Simulation summary

| crystal | symmetry | method | remark | highest zone-center phonon [cm⁻¹] |
|---|---|---|---|---|
| monoclinic C$_{16}$H$_6$Cl$_2$N$_4$ | P2$_1$/c, No. 14 | r²SCAN+D3(BJ) | without LO-TO splitting | 3200 |
| tetragonal PtSn$_3$Sr | I4mm, No. 107 | PET-OMat-S (machine-learned potential) | without LO-TO splitting | 174 |
| tetragonal Co$_2$IrPt$_2$ | P4/n, No. 85 | MACE-MPA-0 (machine-learned potential) | without LO-TO splitting | 214 |
| cubic Ga$_4$NSb$_3$ | Pm$\bar{3}$m, No. 221 | PET-OMat-S (machine-learned potential) | without LO-TO splitting | 176 |
| monoclinic C$_5$Si$_3$TaZr | Cm, No. 8 | SevenNet-l3i5 (machine-learned potential) | without LO-TO splitting | 796 |
| Pb3Sn3Se5Te | C2/m | PET-OMAD-S (machine-learned potential) | without LO-TO splitting | 136 |
| RuCu3Al8 | C222 | MACE-MPA-0 (machine-learned potential) | without LO-TO splitting | 344 |
| rhombohedral CoIn$_2$NiSb$_2$ | R3m, No. 160 | MACE-MPA-0 (machine-learned potential) | without LO-TO splitting | 172 |